- H_i in an m-HfO₂(010) stack between TiN(001) electrodes with 7.5 O/nm² in excess, 3.9 Å inside the electrode from interface 2, 9.4×10¹³ per cm²: r2SCAN (remark: one site in one model; only metastable here; not checked against measurements) defect formation energy, EF set by the metal electrode, μ from the total energy of the H₂ molecule 2.10 eV